formula & symmetry & case & theory & remark & ω_max(Γ) [cm^-1] \\
\hline
Cd3LaZr2 & P4/mmm & - & BEEF-vdW & without LO-TO splitting & 158 \\
MgHg5S6 & R32 & - & PBEsol & doubtful: it relaxed to a cell whose proportions differ from the given one's by over 8%; without LO-TO splitting & 341 \\
Ti4MnMoNi2 & P4/mmm & - & SevenNet-l3i5 (machine-learned potential) & without LO-TO splitting & 258 \\
HfZr7C4As & R3m & - & PBEsol & without LO-TO splitting & 609 \\
FePtPdCu & F-43m & - & PBEsol & without LO-TO splitting & 224 \\
NaNCO & R3m & +2.4% biaxial strain parallel to (0001), zero out-of-plane strain & PBEsol & without LO-TO splitting & 2253 \\
CaAgSn2 & P4/nmm & - & HSE06 & without LO-TO splitting & 193 \\
SnGe2SSe2 & Imm2 & - & MACE-MPA-0 (machine-learned potential) & without LO-TO splitting & 209 \\
CdIrLi2 & I4/mmm & - & PET-OMat-S (machine-learned potential) & without LO-TO splitting & 410 \\
Y2MnNi4P3 & P-4m2 & - & PBEsol & without LO-TO splitting & 392 \\
Sr4ZnCdPb4O2S12 & P-4 & - & MACE-MPA-0 (machine-learned potential) & without LO-TO splitting & 479 \\
Cd3Al2P4 & C2/c & - & PET-OMat-S (machine-learned potential) & without LO-TO splitting & 425 \\
Co5Pt4 & I4/mmm & - & EAM (force field) & without LO-TO splitting & 249 \\
IrCo4Al5 & P4/mmm & - & PET-OMat-S (machine-learned potential) & without LO-TO splitting & 418 \\
CdPbTeO6 & P312 & - & PET-OMat-S (machine-learned potential) & without LO-TO splitting & 583 \\
Ga3B3P2Sb4 & Cm & - & PET-OMAD-S (machine-learned potential) & without LO-TO splitting & 656 \\